- Ge3Ir2Ti3(10-10) in P-62m, No. 189, 12.2 Å slab: PBEsol density of states within about 0.2 eV of the Fermi level 0.874 states/eV per atom
- InNZr2(11-20) in R-3m, No. 166, 8.1 Å slab: r²SCAN+SOC density of states within about 0.2 eV of the Fermi level 0.542 states/eV per atom
- BaSr8Ca4 in I4/m, (100) surface, 7.4 Å film: HSE06 density of states within about 0.2 eV of the Fermi level 1.069 states/eV per atom
- Tc2P3 in C2/m, (100) surface, 15.3 Å film: r²SCAN+SOC density of states within about 0.2 eV of the Fermi level 0.397 states/eV per atom
- Ir2PtTi3(101) in P4/mmm, No. 123, 11.1 Å slab: HSE06 density of states within about 0.2 eV of the Fermi level 0.486 states/eV per atom
- LaCoGe2 in Cmcm, (001) surface, 10.5 Å film: r2SCAN density of states within about 0.2 eV of the Fermi level 0.496 states/eV per atom, spin polarisation near the Fermi level -19.98 %, largest spin moment on one atom 1.846 μB
- Y3Ir in Pnma, (010) surface, 4.6 Å film: optPBE-vdW density of states within about 0.2 eV of the Fermi level 0.737 states/eV per atom
- CaInLaZn, (110)-cut slab, ~8 Å thick: r2SCAN density of states within about 0.2 eV of the Fermi level 0.541 states/eV per atom
- Cu3Ir in P6_3/mmc, No. 194: r²SCAN+D3(BJ) density of states within about 0.2 eV of the Fermi level 0.874 states/eV per atom
- In5Pd6Zn(010) in C2/m, No. 12, 6.8 Å slab: LDA (remark: doubtful: the k-mesh, or the interpolation on it, may be too coarse) density of states within about 0.2 eV of the Fermi level 0.385 states/eV per atom
- HfSi2Ta3(110) in Fmm2, No. 42, 6.6 Å slab: AM05 density of states within about 0.2 eV of the Fermi level 0.888 states/eV per atom
- Co2IrTi3(10-10) in P-3m1, No. 164, 11.0 Å slab: r2SCAN (remark: doubtful) density of states within about 0.2 eV of the Fermi level 0.670 states/eV per atom, spin polarisation near the Fermi level 27.63 %, largest spin moment on one atom 1.617 μB
- PPdSr in I4_1md, No. 109: MS1 density of states within about 0.2 eV of the Fermi level 0.423 states/eV per atom
- Al5Ni(11-20) in P-3m1, No. 164, 5.6 Å slab: PBEsol density of states within about 0.2 eV of the Fermi level 0.449 states/eV per atom
- Co3Ni6Pd(010) in P2_1/m, No. 11, 7.0 Å slab: r2SCAN density of states within about 0.2 eV of the Fermi level 1.072 states/eV per atom, spin polarisation near the Fermi level -72.01 %, largest spin moment on one atom 2.136 μB
- Ti3TaMo8 in Immm, (001) surface, 4.8 Å film: HSE06 density of states within about 0.2 eV of the Fermi level 0.753 states/eV per atom
- GaPd2Sr(10-10) in P6_3/mmc, No. 194, 7.5 Å slab: r2SCAN (remark: doubtful) density of states within about 0.2 eV of the Fermi level 0.287 states/eV per atom
- CoGaIrSc(110) in F-43m, No. 216, 8.6 Å slab: PBEsol density of states within about 0.2 eV of the Fermi level 0.710 states/eV per atom
- MoW6(010) in Fmmm, No. 69, 8.9 Å slab: HSE06 (remark: doubtful) density of states within about 0.2 eV of the Fermi level 0.584 states/eV per atom
- In5Mg4Zn(101) in P4/mmm, No. 123, 12.6 Å slab: HISS (remark: doubtful) density of states within about 0.2 eV of the Fermi level 0.338 states/eV per atom
- HfMn2Ta(110) in P4/mmm, No. 123, 4.3 Å slab: LDA density of states within about 0.2 eV of the Fermi level 1.332 states/eV per atom, spin polarisation near the Fermi level -41.99 %, largest spin moment on one atom 1.461 μB
- NiPdTaTe3 in P2_1/m, No. 11, two-dimensional crystal, 2 monolayers: rVV10 density of states within about 0.2 eV of the Fermi level 0.417 states/eV per atom
- Ga3Sr2Zn6(10-10) in P-62m, No. 189, 6.7 Å slab: PBEsol (remark: doubtful) density of states within about 0.2 eV of the Fermi level 0.502 states/eV per atom
- NbMo2 in P-3m1: r2SCAN density of states within about 0.2 eV of the Fermi level 0.544 states/eV per atom
- CuGaZr(11-20) in P-6m2, No. 187, 4.1 Å slab: LDA density of states within about 0.2 eV of the Fermi level 1.237 states/eV per atom
- TaRh3 in P63/mmc, (0001) surface, 6.6 Å film: r2SCAN density of states within about 0.2 eV of the Fermi level 1.069 states/eV per atom
- CoFeNi3(100) in I4mm, No. 107, 4.9 Å slab: HSE06 (remark: doubtful: the cells may be in different spin or electronic states, so their differences needn't come from the stated change) density of states within about 0.2 eV of the Fermi level 0.279 states/eV per atom, spin polarisation near the Fermi level -10.64 %
- N5Nb4(110) in I4/m, No. 87, 14.5 Å slab: PBEsol density of states within about 0.2 eV of the Fermi level 0.208 states/eV per atom
- AlCuNiZn(110) in F-43m, No. 216, 4.1 Å slab: PBEsol density of states within about 0.2 eV of the Fermi level 0.602 states/eV per atom
- NaNdO2 in I4_1/amd, No. 141: PBEsol+SOC density of states within about 0.2 eV of the Fermi level 1.386 states/eV per atom, largest spin moment on one atom 2.800 μB, largest orbital moment on one atom, in size 2.730 μB
- Ni2Y3Zn in P4/mmm, No. 123: r2SCAN density of states within about 0.2 eV of the Fermi level 0.694 states/eV per atom
- Au2Sn3 in P63/mmc, (0001) surface, 6.6 Å film: PBEsol density of states within about 0.2 eV of the Fermi level 0.537 states/eV per atom